HSE06 on r²SCAN geometries gives an In atom (neighbours O at 2.04, 2.10, 2.14, 2.16 and 2.20 Å; nearest metal In at 3.15 Å; 4.57 Å from the defect) at an O vacancy holding two H (charge +1; as H2; the missing O was bonded to 2 In, 1 Ga and 1 Zn; nearest metals Zn at 2.2 Å, Ga at 2.3 Å, In at 2.6 Å, In at 2.6 Å and Ga at 3.2 Å) in amorphous InGaZnO4 of low density (4.75 g/cm³) (remark: not checked against measurements; a learned potential made the glass; this method's Ga and In couplings were 30 to 70% too small in two measured radicals; the isotropic part lacks core polarization; this form is never the stable one in HSE06) a Fermi contact term for ¹¹⁵In of 33.8 MHz, a ¹¹⁵In A-tensor principal value (smallest by absolute value) of 32.3 MHz, a ¹¹⁵In HFCC (intermediate-magnitude principal component) of 32.4 MHz and an A_max(¹¹⁵In) (hyperfine principal value of largest magnitude) of 36.6 MHz.